First-principles data

Compound & Symmetry & Case & Theory & Remark & Result \\
\hline
α-Al$_{2}$O$_{3}$ & R-3c & Pb substituting for Al, charge -1, atom: Al with 6 O at 1.90 to 1.92 Å, 3.0 Å from the defect & r²SCAN ΔSCF & such values missed their lab check, which had only other elements & Al 2p XPS chemical shift relative to the defect-free host -0.63 eV; Al 2p BE shift due to initial-state effects, relative to the perfect lattice -0.60 eV; final-state contribution to the Al 2p core-level shift relative to the perfect crystal -0.03 eV \\
amorphous ZrO2 on amorphous Al2O3 & - & Al atom (bonded to 3 O at 1.82 to 1.98 Å and 1 Al at 2.77 Å; 1.4 Å from the defect's centre; 2.9 Å into the amorphous Al2O3 from the interface) at an O vacancy (charge 0; 3.1 Å into the amorphous Al2O3 from the interface) in a stack & PBEsol ΔSCF on HSE06 geometries & atoms' shifts narrowly missed their lab check; one small model of the interface; includes a wider rearrangement of the stack; the frozen core made Al's shifts 12% off in test molecules & Al 2p CLS vs. the same atom with the defect absent -0.73 eV; initial-state part of the defect-induced Al 2p BE shift (same atom, with vs. without the defect) -0.21 eV; screening part of the defect-induced Al 2p core-level shift (same atom, with vs. without the defect) -0.52 eV \\
rhombohedral LaAlO$_{3}$ & - & La vacancy, charge -3, atom: Al with 6 O at 1.86 to 1.94 Å, 3.2 Å from the defect & PBEsol ΔSCF on r²SCAN geometries & such values missed their lab check, which had only other elements & Al 2p XPS chemical shift relative to the defect-free host -0.29 eV \\
Al$_{2}$O$_{3}$ on (0001) Al$_{0.25}$Ga$_{0.75}$N & - & Al atom (bonded to 1 F at 1.69 Å, 2 O at 1.74 to 1.81 Å and 1 N at 1.82 Å; bonded to the added F; 0.7 Å into the amorphous Al2O3 from the interface at the N face (000-1) of Al0.25Ga0.75N) at an O vacancy with added 2 F (charge 0; 1.2 Å into the amorphous Al2O3 from the interface at the N face (000-1) of Al0.25Ga0.75N) in a stack & PBEsol ΔSCF on HSE06 geometries & atoms' shifts narrowly missed their lab check; one small model of the interface; the glass has partly ordered; the frozen core made Al's shifts 12% off in test molecules; includes this model's interface dipole & E$_{B}$(Al 2p) − ⟨E$_{B}$⟩(Al 2p inside defect-free Al$_{0.25}$Ga$_{0.75}$N) 1.30 eV; initial-state contribution to the Al 2p core-level shift relative to the mean line position inside defect-free Al$_{0.25}$Ga$_{0.75}$N 0.79 eV; final-state contribution to the Al 2p binding-energy shift relative to the mean line inside defect-free Al$_{0.25}$Ga$_{0.75}$N 0.51 eV \\
Al2O3 on As-terminated GaAs(001) & - & Al atom (bonded to 5 O at 1.86 to 1.94 Å and 1 As at 2.79 Å; 1.8 Å into the amorphous Al2O3 from the interface) in a stack & PBEsol ΔSCF on HSE06 geometries & atoms' shifts narrowly missed their lab check; one small model of the interface; the frozen core made Al's shifts 12% off in test molecules & Al 2p core-level shift with respect to the mean binding energy in the a-Al$_{2}$O$_{3}$ interior -0.77 eV; initial-state contribution to the Al 2p core-level shift relative to the mean line inside the amorphous Al$_{2}$O$_{3}$ -0.23 eV; final-state part of the Al 2p CLS (vs. a-Al$_{2}$O$_{3}$ interior mean) -0.54 eV \\
AlN & - & Cl substituting for N, charge 0, atom: Al with 4 N at 1.89 to 2.06 Å, 1 Cl at 2.12 Å and 3 Al at 2.58 Å, 2.1 Å from the defect & r²SCAN ΔSCF & such values missed their lab check, which had only other elements & Al 2p XPS chemical shift relative to the defect-free host 0.05 eV; Al 2p BE shift due to initial-state effects, relative to the perfect lattice 0.31 eV; final-state contribution to the Al 2p core-level shift relative to the perfect crystal -0.26 eV \\
amorphous Al$_{2}$O$_{3}$ sandwiched between TaN(001) electrodes with 4.8 additional O atoms/nm² & - & Al atom (bonded to 5 O at 1.74 to 2.14 Å; 5.4 Å into the amorphous Al2O3 from the electrode's outer plane) in a stack & PBEsol ΔSCF on r²SCAN geometries & atoms' shifts narrowly missed their lab check; one small model of the interface; the stack has a lower, rebuilt form; the shift's zero is unsure by a few tenths of an eV; the frozen core made Al's shifts 12% off in test molecules & Al 2p core-level shift with respect to the mean binding energy in a-Al$_{2}$O$_{3}$ 3–5.5 Å from the metal 0.53 eV; initial-state part of the Al 2p XPS chemical shift, measured from the mean peak position 3–5.5 Å away from the metal in the amorphous Al$_{2}$O$_{3}$ 0.51 eV; final-state screening component of the Al 2p XPS shift relative to the mean line 3–5.5 Å into the amorphous Al$_{2}$O$_{3}$ from the metal 0.02 eV \\
Si$_{3}$N$_{4}$ on the polar planes of Al$_{0.25}$Ga$_{0.75}$N & - & Al atom (bonded to 1 H at 1.60 Å and 3 N at 1.91 to 1.92 Å; 0.7 Å into the Al0.25Ga0.75N from the interface at the metal face (0001) of Al0.25Ga0.75N) in a stack & HSE06 ΔSCF & atoms' shifts narrowly missed their lab check; one small model of the interface; the frozen core made Al's shifts 12% off in test molecules & Al 2p CLS vs. mean BE inside Al$_{0.25}$Ga$_{0.75}$N -0.28 eV \\
amorphous Al2O3 on amorphous SiO2 & - & Al atom (bonded to 3 O at 1.73 to 1.88 Å; 1.6 Å from the defect's centre; 1.1 Å into the amorphous Al2O3 from the interface) at an O vacancy (charge 0; 1.2 Å into the amorphous Al2O3 from the interface) in a stack & r²SCAN ΔSCF on HSE06 geometries & atoms' shifts narrowly missed their lab check; one small model of the interface; the frozen core made Al's shifts 12% off in test molecules & Al 2p CLS vs. the same atom with the defect absent -1.24 eV \\
cassiterite (SnO$_{2}$) & - & pair made of Al substituting for Sn and Nb substituting for Sn, charge 0, atom: Al with 6 O at 1.91 to 2.09 Å, part of the defect & PBEsol ΔSCF on r²SCAN geometries & such values missed their lab check, which had only other elements & Al 2p core-level binding energy shift relative to substitutional Al on the Sn site in charge state -1 0.72 eV \\
diamond cubic Si & Fd-3m & Al on Si's site next to interstitial O, charge -1, atom: Al with 1 O at 1.69 Å and 3 Si at 2.40 Å, part of the defect & r²SCAN ΔSCF & such values missed their lab check, which had only other elements; one k-point can split like atoms by about 0.3 eV & Al 2p core-level binding energy shift relative to substitutional Al on the Si site in charge state -1 0.12 eV; initial-state contribution to the Al 2p core-level shift relative to substitutional Al on the Si site in charge state -1 -0.15 eV; final-state screening term in ΔE$_{B}$(Al 2p) relative to Al_Si(q = -1) 0.27 eV \\
a-Al$_{2}$O$_{3}$ on a-InGaZnO$_{4}$ & - & Al atom (bonded to 4 O at 1.72 to 1.78 Å; 3.4 Å from the defect's centre; 0.9 Å into the amorphous InGaZnO4 from the interface) at an O vacancy with added 2 F (charge 0; 0.5 Å into the amorphous Al2O3 from the interface) in a stack & r²SCAN ΔSCF on HSE06 geometries & atoms' shifts narrowly missed their lab check; one small model of the interface; includes a wider rearrangement of the stack; atoms move off their sites; the frozen core made Al's shifts 12% off in test molecules & Al 2p CLS vs. the same atom with the defect absent 0.10 eV \\
a-Al$_{2}$O$_{3}$ on a-In$_{3}$GaZn$_{2}$O$_{8}$ & - & Al atom (bonded to 4 O at 1.72 to 1.83 Å; 1.9 Å from the defect's centre; 1.8 Å into the amorphous Al2O3 from the interface) at an O vacancy (charge +2; 0.1 Å into the amorphous In3GaZn2O8 from the interface) in a stack & PBEsol ΔSCF on HSE06 geometries & atoms' shifts narrowly missed their lab check; one small model of the interface; includes a wider rearrangement of the stack; atoms move off their sites; the frozen core made Al's shifts 12% off in test molecules & Al 2p XPS peak shift toward higher binding energy from the average position inside the amorphous Al$_{2}$O$_{3}$ before the defect is introduced 0.42 eV; initial-state part of ΔE$_{B}$(Al 2p) w.r.t. the mean E$_{B}$ of interior sites in amorphous Al$_{2}$O$_{3}$ with the defect absent 0.43 eV; ΔBE(Al 2p), final-state component, w.r.t. avg. BE inside defect-free a-Al$_{2}$O$_{3}$ -0.01 eV \\
HfZrO$_{4}$ & Pc & pair made of Al substituting for Hf and a H interstitial, polar orthorhombic phase, Hf and Zr in alternate (001) planes, charge -2, atom: Al with 6 O at 1.89 to 2.11 Å, part of the defect & PBEsol ΔSCF on r²SCAN geometries & such values missed their lab check, which had only other elements & Al 2p core-level binding energy shift relative to substitutional Al on the Hf site in charge state -1 -0.15 eV \\
a-Al$_{2}$O$_{3}$ on a-Si$_{3}$N$_{4}$ & - & Al atom (bonded to 5 O at 1.82 to 1.92 Å; 4.6 Å into the amorphous Al2O3 from the interface) in a stack & r²SCAN ΔSCF on HSE06 geometries & atoms' shifts narrowly missed their lab check; one small model of the interface; the frozen core made Al's shifts 12% off in test molecules & Al 2p core-level shift with respect to the mean binding energy in the a-Al$_{2}$O$_{3}$ interior 0.32 eV \\
Al$_{2}$O$_{3}$/Si(001) stack & - & Al atom (bonded to 5 O at 1.79 to 1.98 Å; 7.0 Å into the amorphous Al2O3 from the interface) in a stack & PBEsol ΔSCF on HSE06 geometries & atoms' shifts narrowly missed their lab check; one small model of the interface; the frozen core made Al's shifts 12% off in test molecules & Al 2p core-level shift with respect to the mean binding energy in the a-Al$_{2}$O$_{3}$ interior 0.40 eV; initial-state contribution to the Al 2p core-level shift relative to the mean line inside the amorphous Al$_{2}$O$_{3}$ 0.43 eV; final-state part of the Al 2p CLS (vs. a-Al$_{2}$O$_{3}$ interior mean) -0.03 eV \\